DFT results

Formula; Case; Theory; Remark; Free electrons per dopant
Ti-doped In2O3 (Ia-3, 9.5×10²⁰ cm⁻³, 3.12% of In sites substituted); periodic array of neutral dopants, site beside 6 O, at the undoped r2SCAN lattice, site symmetry 2, no spin-orbit coupling; TASK on r²SCAN geometries; "not checked against measurements; another form is close in energy, and other methods may prefer it"; 1
tantalum-doped β-Ga2O3 (C2/m) at a doping level of 9.5×10²⁰ cm⁻³ (2.5% of the gallium sites); periodic array of neutral dopants, site beside 6 O, at the undoped r2SCAN lattice, no spin-orbit coupling; LAK on r²SCAN geometries; "not checked against measurements; one dopant per cell can't show mixed charge states"; 1